Q: What does DFT-LDA give for Cs3RbBa4I12 (space group Pm) (remark: doubtful: it includes the strain energy of another functional's geometry)?
A: The alloy formation enthalpy from the Pnma parent compounds CsBaI₃ and RbBaI₃ is 0.383 meV atom⁻¹.